DFT results

IrCoBaAs2 (I-4m2) / r²SCAN / shear modulus 34.4 GPa / Young's modulus 89.6 GPa / Poisson ratio 0.30 / density 8.51 g/cm³ / hydrostatic bulk modulus 75.0 GPa / universal anisotropy index 0.47
LiMgAs (F-43m) / r²SCAN / shear modulus 40.9 GPa / Young's modulus 96.7 GPa / Poisson ratio 0.18 / density 3.01 g/cm³ / hydrostatic bulk modulus 50.6 GPa / universal anisotropy index 0.00
C14H20Cl2N2Na2O7S2 (C2) / r²SCAN+rVV10 / shear modulus 8.7 GPa / Young's modulus 22.4 GPa / Poisson ratio 0.28 / density 1.72 g/cm³ / hydrostatic bulk modulus 16.9 GPa / universal anisotropy index 0.72
Sc3Ru3Ge2Si (P-62m) / r²SCAN / shear modulus 99.2 GPa / Young's modulus 247 GPa / Poisson ratio 0.25 / density 7.17 g/cm³ / hydrostatic bulk modulus 161 GPa / universal anisotropy index 0.22
RuCrNbTa (F-43m) / r²SCAN / shear modulus 106 GPa / Young's modulus 279 GPa / Poisson ratio 0.31 / density 11.7 g/cm³ / hydrostatic bulk modulus 249 GPa / universal anisotropy index 0.70
CuIr5Ti6 (Cmmm) / r²SCAN / shear modulus 76.3 GPa / Young's modulus 206 GPa / Poisson ratio 0.35 / density 12.3 g/cm³ / hydrostatic bulk modulus 225 GPa / universal anisotropy index 0.41
Ir2NiLa2 (Immm) / r²SCAN / shear modulus 23.9 GPa / Young's modulus 67.1 GPa / Poisson ratio 0.40 / density 11.4 g/cm³ / hydrostatic bulk modulus 116 GPa / universal anisotropy index 2.9
Y4Zn2GaAl (R-3m) / r²SCAN / shear modulus 43.8 GPa / Young's modulus 108 GPa / Poisson ratio 0.24 / density 5.29 g/cm³ / hydrostatic bulk modulus 68.1 GPa / universal anisotropy index 0.81
Co2MgGe2 (I4/mmm) / r²SCAN / shear modulus 41.6 GPa / Young's modulus 112 GPa / Poisson ratio 0.35 / density 6.49 g/cm³ / hydrostatic bulk modulus 127 GPa / universal anisotropy index 1.1
CrHfP (Pnma) / r²SCAN / shear modulus 114 GPa / Young's modulus 276 GPa / Poisson ratio 0.21 / density 9.75 g/cm³ / hydrostatic bulk modulus 158 GPa / universal anisotropy index 0.16
PtIrNi6 (P4/mmm) / r²SCAN / shear modulus 99.6 GPa / Young's modulus 261 GPa / Poisson ratio 0.31 / density 13 g/cm³ / hydrostatic bulk modulus 230 GPa / universal anisotropy index 0.59
Rh3ErSi2 (Imma) / r²SCAN / shear modulus 103 GPa / Young's modulus 262 GPa / Poisson ratio 0.27 / density 9.47 g/cm³ / hydrostatic bulk modulus 187 GPa / universal anisotropy index 0.16
CuCaP2O7 (P-1) / r²SCAN / shear modulus 38.5 GPa / Young's modulus 96.4 GPa / Poisson ratio 0.25 / density 3.62 g/cm³ / hydrostatic bulk modulus 57.1 GPa / universal anisotropy index 2.2
sodium aluminum sulfate (C2/m) / r²SCAN / shear modulus 37.7 GPa / Young's modulus 90.8 GPa / Poisson ratio 0.20 / density 2.88 g/cm³ / hydrostatic bulk modulus 37.3 GPa / universal anisotropy index 2.6 [measured: density = 2.85 g/cm³ (monoclinic)]
Sc4SeS5 (C2/m) / r²SCAN / shear modulus 34.7 GPa / Young's modulus 86.5 GPa / Poisson ratio 0.25 / density 3.14 g/cm³ / hydrostatic bulk modulus 52.8 GPa / universal anisotropy index 0.86
V4O5F7 (P1) / r²SCAN+U / shear modulus 45.6 GPa / Young's modulus 92.9 GPa / Poisson ratio 0.02 / density 3.50 g/cm³ / hydrostatic bulk modulus 26.1 GPa / universal anisotropy index 1.9
FeYBa2O5 (P21/c) / r²SCAN+U / shear modulus 41.4 GPa / Young's modulus 106 GPa / Poisson ratio 0.28 / density 5.51 g/cm³ / hydrostatic bulk modulus 72.5 GPa / universal anisotropy index 0.84
Ga2SeS2 (Imm2) / r²SCAN / shear modulus 23.5 GPa / Young's modulus 58.0 GPa / Poisson ratio 0.23 / density 4.09 g/cm³ / hydrostatic bulk modulus 35.2 GPa / universal anisotropy index 1.5
Ni2MoWP4 (P-6m2) / r²SCAN / shear modulus 120 GPa / Young's modulus 300 GPa / Poisson ratio 0.25 / density 8.07 g/cm³ / hydrostatic bulk modulus 202 GPa / universal anisotropy index 0.20
BaMg6Al2 (P4/mmm) / r²SCAN / shear modulus 25.7 GPa / Young's modulus 63.2 GPa / Poisson ratio 0.23 / density 2.47 g/cm³ / hydrostatic bulk modulus 38.5 GPa / universal anisotropy index 2.3
GaCo6Y12 (Im-3) / r²SCAN / shear modulus 31.2 GPa / Young's modulus 78.1 GPa / Poisson ratio 0.25 / density 5.45 g/cm³ / hydrostatic bulk modulus 52.3 GPa / universal anisotropy index 0.00
Pd3Ba2P3 (Immm) / r²SCAN / shear modulus 40.2 GPa / Young's modulus 105 GPa / Poisson ratio 0.30 / density 6.86 g/cm³ / hydrostatic bulk modulus 87.5 GPa / universal anisotropy index 0.09
CoZnF4 (C2/c) / r²SCAN+U / shear modulus 28.7 GPa / Young's modulus 73.5 GPa / Poisson ratio 0.28 / density 5.08 g/cm³ / hydrostatic bulk modulus 50.7 GPa / universal anisotropy index 5.3
Ag2La3 (I4/mmm) / r²SCAN / shear modulus 19.8 GPa / Young's modulus 50.8 GPa / Poisson ratio 0.28 / density 6.99 g/cm³ / hydrostatic bulk modulus 39.1 GPa / universal anisotropy index 0.24
Sn3Pd4Ca2As (P-4m2) / r²SCAN / shear modulus 9.9 GPa / Young's modulus 28.6 GPa / Poisson ratio 0.44 / density 7.15 g/cm³ / hydrostatic bulk modulus 84.0 GPa / universal anisotropy index 0.35
TiTeSe4 (C2/m) / r²SCAN+rVV10 / shear modulus 22.2 GPa / Young's modulus 54.5 GPa / Poisson ratio 0.23 / density 5.40 g/cm³ / hydrostatic bulk modulus 26.1 GPa / universal anisotropy index 3.6
ZnFeO3 (P-1) / r²SCAN+U / shear modulus 54.8 GPa / Young's modulus 148 GPa / Poisson ratio 0.35 / density 5.58 g/cm³ / hydrostatic bulk modulus 164 GPa / universal anisotropy index 1.6
Ruddlesden-Popper Zr3Ba4S10 (I4/mmm) / r²SCAN+rVV10 / shear modulus 36.2 GPa / Young's modulus 92.7 GPa / Poisson ratio 0.28 / density 4.27 g/cm³ / hydrostatic bulk modulus 69.8 GPa / universal anisotropy index 0.55
Sn2CuS4 (Fd-3m) / r²SCAN / shear modulus 23.6 GPa / Young's modulus 64.0 GPa / Poisson ratio 0.36 / density 4.80 g/cm³ / hydrostatic bulk modulus 74.4 GPa / universal anisotropy index 0.67
Ni2Sc2Ge (Immm) / r²SCAN / shear modulus 44.9 GPa / Young's modulus 120 GPa / Poisson ratio 0.34 / density 5.94 g/cm³ / hydrostatic bulk modulus 123 GPa / universal anisotropy index 1.5
AlCu2Y2 (Immm) / r²SCAN / shear modulus 32.3 GPa / Young's modulus 85.8 GPa / Poisson ratio 0.33 / density 5.52 g/cm³ / hydrostatic bulk modulus 82.8 GPa / universal anisotropy index 0.69
SnYOS2 (P4/nmm) / r²SCAN+rVV10 / shear modulus 32.9 GPa / Young's modulus 84.3 GPa / Poisson ratio 0.28 / density 4.78 g/cm³ / hydrostatic bulk modulus 54.4 GPa / universal anisotropy index 2.0